{"compound": "cubic NbCs3Se4", "space_group": "#217", "method": "DFT (PBE)", "calculated Eg^dir [eV]": 1.99}
{"compound": "(NH4)2B4O7·H2O", "space_group": "C2", "method": "r2SCAN meta-GGA", "net magnetic moment μ [μB per atom]": 0.00}
{"compound": "cubic TlTi3H3", "space_group": "#223", "method": "r2SCAN meta-GGA", "volume per atom [Å³ per atom]": 11.3}
{"compound": "trigonal In2CuPd2Tb", "space_group": "#164", "method": "DFT (PBE)", "ΔEf [eV per atom]": -0.51}